Simulation summary

1. Sn6S (P-31c), -1% biaxial strain in the (0001) plane: vdW-DF density of electronic states g(E) within roughly 0.4 eV on either side of the Fermi level 0.501 states/eV per atom
2. tetragonal PbTiO3 (P4mm), using the BaTiO3 cell parameters: PBE mean nearest-neighbor separation 2.020 Å, avg. NN distance at the Pb site (12 neighbors) 2.918 Å
3. α-quartz GeO2 (P3_221): PBEsol calculated band gap E_g 3.18 eV [experiment: band gap 6.6 eV (hexagonal, quartz type)]
4. SrNi2GaSi (I4mm): PET-OMat-S (machine-learned potential) elastic stiffness constant C44 28.37 GPa
5. In3As2Sb (I-4m2): PBE+D3 volume per atom 31.3 Å^3/atom
6. ordered Ga1.5Al0.5O3 (Cm), +1.5% [001] uniaxial strain: PBE harmonic mean of the directional hole effective masses 3.402 m_e, strain-induced change in total energy 1.594 meV/atom, stress along the uniaxial loading direction (positive for tension) 3.370 GPa
7. HfTa3C4 (C2/m), -2% biaxial strain in the (100) plane: PBEsol density of electronic states g(E) within roughly 0.2 eV on either side of the Fermi level 0.272 states/eV per atom, strain-induced change in total energy 18.79 meV/atom, average in-plane stress (tensile positive) -13.64 GPa
8. CoZrN2Cl (F222), +2.4% biaxial strain parallel to (001): PBEsol unit-cell edge length a 5.161 Å, unit-cell parameter b 5.372 Å, unit cell dimension c 10.82 Å, crystallographic density D_x 4.731 g/cm3, mean nearest-neighbor separation 1.997 Å, distance from cobalt to the closest atom in its first coordination shell 1.774 Å
9. IrPtCuAl3 (P4mm): PBEsol density of electronic states g(E) within roughly 0.2 eV on either side of the Fermi level 0.317 states/eV per atom
10. CuAlTe2 (P3m1), +0.5% biaxial strain in the (0001) plane: PET-MAD-S 1.6+D3(BJ) (machine-learned potential) strain-induced change in total energy 0.498 meV/atom, average in-plane stress (tensile positive) 0.573 GPa
11. RhCo2 (P-6m2), -1% [0001] uniaxial strain: PBE volume per atom 12.2 Å^3/atom
12. NdGa3 (Pm-3m), -1.6% biaxial strain parallel to (001): r²SCAN+rVV10 (remark: doubtful: differences from other cells or methods may come from unequal k-meshes, smearings or other settings) maximum local spin moment 3.051 μB
13. Hf2MoCN2 (Imm2): PW91 E_form -1.26 eV per atom
14. Li2TaNbO6 (R3), +2.4% shear strain between [0001] and [1-100]: PBE mean nearest-neighbor separation 1.956 Å, distance from oxygen to the closest atom in its first coordination shell 1.898 Å, longest O bond length in the first coordination shell 2.411 Å
15. Pd3Bi2Te2 (R-3m): PBEsol volume per atom 22.2 Å^3/atom
16. PbCd2F6 (I4/mmm), +1.5% biaxial strain in the (001) plane: PBEsol strain-induced change in total energy 3.233 meV/atom, average in-plane stress (tensile positive) 2.267 GPa